Computed values

[r²SCAN with half a core hole] amorphous InGaZnO4 of low density (5.53 g/cm³), O atom (neighbours Ga at 1.86 Å (which has 4 O), Zn at 1.94 Å (4 O), Zn at 2.06 Å (4 O), Zn at 2.09 Å (5 O); 2.32 Å from the defect) at an O vacancy (charge +2; the missing O was bonded to 1 In and 3 Zn; nearest metals Zn at 2.1 Å, In at 2.2 Å, Zn at 2.7 Å, Zn at 2.8 Å and Ga at 3.3 Å), 1 eV broadening, energy scale calibrated to ZnO's measured peak (remark: such values missed their lab check; a learned potential made the glass): onset of the O K-edge absorption (where the cross-section reaches 0.25 Mb) = 532.51 eV, centroid of the O K-edge absorption (over 528 to 548 eV) = 539.21 eV, peak energy of the O K-edge absorption (1st of 3 peaks) = 535.9 eV, peak energy of the O K-edge absorption (2nd of 3 peaks) = 539.0 eV, peak energy of the O K-edge absorption (3rd of 3 peaks) = 542.4 eV